Simulation summary

GaGeSe (P3̄m1); r2SCAN+rVV10; electron effective mass 0.12 m_e
B1 strontium telluride; r2SCAN+rVV10; electron effective mass 0.36 m_e
manganese bismuth telluride (R3̄m); r2SCAN+rVV10; electron effective mass 0.40 m_e
Li3ReO5 (P-1); DFT (r2SCAN); electron effective mass 3.55 m_e
TlLu2GaS4 (R-3m); DFT (r2SCAN); electron effective mass 1.10 m_e
SrSiN₂ (R3̄m); DFT (r2SCAN); electron effective mass 0.42 m_e
LiAg₃Br₄ (Pm3̄m); r2SCAN+rVV10; electron effective mass 0.23 m_e
ThSe2Cl2 (C2/m); r2SCAN+rVV10; electron effective mass 0.47 m_e
antifluorite potassium hexachloropalladate(IV); DFT (r2SCAN); electron effective mass 0.72 m_e
TlCrGeS₄ (P2/m); DFT (r2SCAN); electron effective mass 1.29 m_e
Li₂SiN₂ (P3̄m1); DFT (r2SCAN); electron effective mass 0.52 m_e
NaIn2Cl3 (Cmmm); r2SCAN+rVV10; electron effective mass 0.37 m_e